Crystal & Symmetry & System & Method & Result \\
\hline
tetragonal Sc$_4$Co & I4/m & - & DFT-PBEsol & density of states within about 0.2 eV of the Fermi energy 1.211 states/eV per atom; modulus of rigidity (Hill average) 25.91 GPa; E$_{Hill}$ 68.79 GPa; elastic stiffness coefficient c$_{11}$ 86.23 GPa; elastic stiffness coefficient c$_{12}$ 49.98 GPa; elastic stiffness coefficient c$_{13}$ 50.86 GPa \\
rhombohedral YCd$_2$PO$_6$ & R-3 & - & HISS & effective mass of electrons 0.38 m_0 \\
Hf2RuN3 & I4/mmm & - & DFT-PBEsol & density of states within about 0.2 eV of the Fermi energy 0.355 states/eV per atom; modulus of rigidity (Hill average) 92.33 GPa; E$_{Hill}$ 249.0 GPa; elastic stiffness coefficient c$_{11}$ 479.4 GPa; elastic stiffness coefficient c$_{12}$ 241.1 GPa; elastic stiffness coefficient c$_{13}$ 133.5 GPa \\
rhombohedral Ti$_3$Ru$_4$Al & R-3m & - & OFR2 & density of states within about 0.2 eV of the Fermi energy 0.549 states/eV per atom \\
rhombohedral Rb$_4$CdP$_2$ & R-3m & - & PET-MAD-S 1.6 (machine-learned potential) & elastic stiffness coefficient c$_{44}$ 4.65 GPa; ν$_{VRH}$ 0.327; longitudinal sound speed in the polycrystalline material 2.788 km s⁻¹; transverse acoustic velocity v$_T$ in polycrystalline form 1.413 km s⁻¹; θ$_D$ from the mean sound velocity 137.3 K \\
rhombohedral Hf$_3$Ta$_3$Sn$_2$ & R32 & - & DFT-PBEsol & longitudinal sound speed in the polycrystalline material 3.526 km s⁻¹; transverse acoustic velocity v$_T$ in polycrystalline form 1.345 km s⁻¹; θ$_D$ from the mean sound velocity 168.5 K \\
trigonal Sn$_3$Ge$_8$Si & P3m1 & +2.25% shear strain between [11-20] and [0001] & DFT-PBEsol & total energy per atom referenced to zero strain 1.212 meV atom⁻¹; shear stress 0.678 GPa \\
cubic Ge$_6$SiO$_8$ & F-43m & - & DFT-PBEsol & volume 15.8 Å3/atom \\
CdTl4Sb4Te & R3m & - & DFT-PBEsol & lowest zone-centre optic mode frequency (negative when imaginary) 17.30 1/cm \\
trigonal LuAu$_2$AgGa$_2$ & P-3m1 & - & DFT-r2SCAN & calculated E$_{gap}$ 0.00 eV \\
orthorhombic Li$_2$PbSSe$_2$ & Cmc2$_1$ & - & DFT-PBEsol & volume 24.9 Å3/atom \\
orthorhombic W$_2$IrNi & Pmm2 & - & DFT-r2SCAN & volume 14.1 Å3/atom \\
rhombohedral BaAgZn$_2$ & R-3m & - & DFT-PBEsol & volume 24.6 Å3/atom \\
orthorhombic Cd$_2$HgS$_2$Te & Imm2 & +1.5% biaxial strain in the (010) plane & DFT-HSE06 & calculated minimum direct band gap 0.903 eV; total energy per atom referenced to zero strain 3.365 meV atom⁻¹; half-trace of the in-plane stress tensor (compression negative) 1.255 GPa \\
cubic CdYAuGa & F-43m & - & DFT-PBEsol & longitudinal sound speed in the polycrystalline material 3.551 km s⁻¹; transverse acoustic velocity v$_T$ in polycrystalline form 1.606 km s⁻¹; θ$_D$ from the mean sound velocity 198.9 K \\
monoclinic CoIr$_3$Ni & Cm & - & DFT-PBEsol & density of states within about 0.4 eV of the Fermi energy 1.269 states/eV per atom; spin polarisation near the Fermi level -12.98 %; modulus of rigidity (Hill average) 171.7 GPa; E$_{Hill}$ 436.0 GPa; Γ-point frequency of the computational cell's topmost phonon branch 245.9 1/cm; max. atomic spin moment m$_s$ 1.008 μB \\